Formula  Space group  Method  Remark  Result
FeMoF6  Imma  r²SCAN+U  -  twist of the spin spiral 256 ° per nm; period of the spin spiral 14 Å; angle from collinear of the spiral's nearest spins that turn 85 °
trigonal Pb2Os5Na3  P-3m1, No. 164  r2SCAN meta-GGA  the magnetic order is undecided  largest atomic moment 0.16 μB; magnetisation 0.00 T; size of the spin polarisation at Fermi level 0.00 %; lead of parallel spins over the best other order -2 meV per magnetic atom
triclinic MoPtMgO6  P-1, No. 2  r2SCAN meta-GGA  -  density 6.99 g/cm³; energy above competing phases 58 meV/atom; cohesive energy 5.15 eV/atom
monoclinic AlFe4Mo4Si3  Pm, No. 6  r2SCAN meta-GGA  -  density 7.48 g/cm³; cohesive energy 5.13 eV/atom; states at Fermi level 0.565 per eV per atom